## monoclinic Sr2Ni2As2N (space group C2/m, monoclinic), +1% uniaxial strain parallel to [001]
SevenNet-l3i5 (machine-learned potential) results
strain energy E_s: 0.324 meV atom⁻¹
uniaxial stress (+ tensile, − compressive): 0.523 GPa

## thortveitite-type In2Si2O7, (010) in-plane biaxial strain of -1.5%
DFT-HSE06 results
longest Si bond length in the first coordination shell: 1.632 Å
strain along the (010) plane normal: 1.626 %

## Ti2MoNi (space group P4/mmm)
revTPSS results
enthalpy of formation: -0.3 eV per atom

## tetragonal Y4Ag3Zn intermetallic (space group P4/mmm, tetragonal)
DFT-r2SCAN results
mean atomic volume: 23 Å^3/atom

## tetragonal KMgAsO4 (space group I-4, tetragonal)
DFT-PBEsol results
enthalpy of formation: -2.0 eV per atom

## tetragonal BeZnGe2N4 (space group I-42m, tetragonal)
DD-r2SCANH results
calculated energy band gap: 4.1 eV

## rhombohedral gallium bismuth selenide GaBiSe2 (space group R-3m, rhombohedral)
MACE-MPA-0 (machine-learned potential) results
remark: without LO-TO splitting
top zone-centre optical mode: 136 cm⁻¹

## monoclinic Ag3Cu5 intermetallic (space group P2/m, monoclinic), (001) in-plane biaxial strain of -1.5%
DFT-r2SCAN results
a-axis lattice constant: 5.349 Å
lattice parameter b: 2.691 Å
length of lattice vector c: 7.628 Å
theoretical density: 9.702 g/cm3
mean NN distance: 2.622 Å
d_min(Ag–first shell): 2.622 Å

## monoclinic Mg2Mn2S3Se (space group Cm, monoclinic)
DFT-PBEsol results
enthalpy of formation: -0.9 eV per atom

## perovskite Ti3AlN, +3.6% uniaxial strain parallel to [001]
DFT-r2SCAN results
uniaxial stress (+ tensile, − compressive): 1.070 GPa

## SiO2 (space group P6322), -1.6% uniaxial strain along [11-20]
TASK results
remark: doubtful
hole effective mass (harmonic mean over directions): 1.686 m_0

## CaMgCd2Al2 (space group P-3m1)
DFT-PBEsol results
mean atomic volume: 22 Å^3/atom

## tetragonal Zn2SiTe4 (space group I-42m, tetragonal)
DFT-PBEsol results
bulk modulus: 33 GPa

## orthorhombic copper indium gallium telluride Cu2InGaTe4 (space group Pmm2, orthorhombic)
optB88-vdW+U results
remark: doubtful: it includes the strain energy of another functional's geometry
E − E(I-42m ordering): 2.585 meV atom⁻¹

## monoclinic YLuH2O2S2 (space group Pm, monoclinic), (001) in-plane biaxial strain of -1.2%
HSE06+BSE results
optical reflectivity at a wavelength of 589 nm: 15.95 %
refractive index at 589 nm: 2.330

## tetragonal Pb4GeSTe4 (space group I4mm, tetragonal)
DFT-HSE06 results
calculated E_g^dir: 0.693 eV

## UVC2 (space group Pnma), +2.25% uniaxial strain along [001]
DFT (LDA) results
average DOS within approximately ±0.4 eV of the Fermi level: 1.013 states/eV per atom

## monoclinic C2F3N (space group P21/c, monoclinic), P = 1.5 GPa
DD-PBE0 results
calculated energy band gap: 11.9 eV

## monoclinic Ag2CdSiSTe3 (space group Cm, monoclinic), Cm configuration, 50% heteroatomic pairs
DFT-r2SCAN results
mean atomic volume: 29 Å^3/atom

## trigonal Sn4SSe6Te (space group P3m1, trigonal), +4.5% uniaxial strain parallel to [11-20]
rVV10 results
mean atomic volume: 28 Å^3/atom

## monoclinic AuAg4CuSn4 intermetallic (space group Pm, monoclinic), P = 1 GPa
DFT-PBEsol results
mean atomic volume: 20 Å^3/atom

## monoclinic CH7N7O4 (space group Pc, monoclinic), P = 4 GPa
LAK results
remark: doubtful
hole effective mass (harmonic mean over directions): 4.843 m_0

## tetragonal yttrium copper zinc germanide YCuZnGe2 (space group I4mm, tetragonal)
PET-OMat-S (machine-learned potential) results
enthalpy of formation: -0.4 eV per atom

## triclinic Ni6In2Sn4BiSb (space group P1, triclinic)
PET-OMat-S (machine-learned potential) results
remark: without LO-TO splitting
top zone-centre optical mode: 221 cm⁻¹